crystal, space group, case, functional, remark, result
HfZrO4 (hafnium zirconium oxide), "Pc, #7", "Sb_Hf defect, polar orthorhombic phase, Hf and Zr in alternate (001) planes, charge -1, atom: Sb with 7 O at 2.07 to 2.63 Å, part of the defect", r2SCAN ΔSCF, "such values missed their lab check, which had only other elements", "Sb 3d XPS chemical shift vs. Sb on the Hf site (q = +1) -1.82 eV; Sb 3d BE shift due to initial-state effects, relative to the Sb-on-Hf defect at q = +1 -1.94 eV; final-state screening term in ΔE_B(Sb 3d) relative to Sb_Hf(q = +1) 0.12 eV"
polar orthorhombic (Pca21) ZrO2 with S on 3.12% of the anion sites, -, fully relaxed Zr32O62S2 supercell, PBEsol, not checked against measurements, Hill-averaged bulk modulus 198 GPa; shear modulus (Voigt–Reuss–Hill average) 95 GPa
clean C54-TiSi2(001), -, "reaction Hf(NMe2)4 → C8H23HfN4* + H* (by C-H scission; Hf(NMe2)4 = tetrakis(dimethylamido)hafnium), surface cell area 1.57 nm²", r2SCAN+rVV10, the slab has a lower form, d_TS(C–H) of the bond cleaved in the reaction 1.62 angstrom; lower bound on the saddle-point imaginary frequency 774 cm⁻¹
OH-terminated amorphous Al2O3 (7.2 OH nm⁻²), -, "C atom (bonded to 3 H and C) of intact adsorbed EtOH, adsorbate coverage of 0.90 per nm²", HSE06 ΔSCF on r2SCAN+rVV10 geometries, "one small patch, and a learned potential made the glass; the surface is metastable, as it has a lower form", "C 1s binding energy (referenced to the vacuum level of the adsorbate-free surface, calibrated to one measured line) 290.71 eV"